First-principles data

dissociative electron capture by gaseous RuI(CO)<sub>4</sub> to form the RuI(CO)<sub>3</sub>⁻ anion and neutral CO was studied in B2GP-PLYP-D3(BJ)//ωB97X-D3(BJ) (remark: not checked against measurements), where its thermodynamic energy threshold E<sub>thr</sub> at 0 K equals -1.97 eV.